Calculated properties

crystal; case; functional; remark; result
acetylacetone (enol) adsorbed on amorphous SiO2 with 4.1 Si-CH3 per nm²; coverage 0.69 per nm², intact; r2SCAN+rVV10; "one small patch, and a learned potential made the glass; at best metastable, as a reacted form is lower in r2SCAN+rVV10"; "surface distortion energy 0.07 eV; distortion energy of the adsorbate, E_dist,ads 0.02 eV; interaction energy between the deformed adsorbate and the deformed surface -0.78 eV; non-local dispersion part of the adsorption energy -0.54 eV"
atomic Cl adsorbed on hydroxylated monoclinic HfO2(-111), with 2.3 terminal OH, 2.3 bridging OH and 2.3 H2O per nm²; coverage 0.76 per nm²; r2SCAN+rVV10; -; "surface distortion energy 0.53 eV; interaction energy between the deformed adsorbate and the deformed surface -1.94 eV; non-local dispersion part of the adsorption energy -0.17 eV; ΔZPE of adsorption 0.03 eV; highest harmonic ν̃ of the adsorbate 238 cm-1"